Simulation summary

Formula & System & Functional & Remark & Core-level Ir 4f7/2 binding energy (from the Fermi level, calibrated to one measured line) [eV] & Core-level Ir 4f7/2 binding-energy shift (relative to the substrate's own line) [eV] \\
\hline
pristine iridium (111) substrate & surface Ir atom (bonded to 9 Ir, and to C and W of the adsorbate; 0.2 Å above the adsorbate-free surface's top heavy atom) beside reacted W(CO)6 (split into C4O4W (on Ir) and 2 × CO (on Ir)), θ = 0.98 nm⁻² & RPBE ΔSCF on r2SCAN+rVV10 geometries & its lab check passed, but had no case like this; other products may be lower & 60.74 & -0.07 \\